Calculated properties

Calculations on Sb substituting for As (site 2 of 6) in In2GaAs3 (P3m1) (1 in 18) with PET-OMAD-S (machine-learned potential) yield a substitution energy E_sub of 0.5 eV.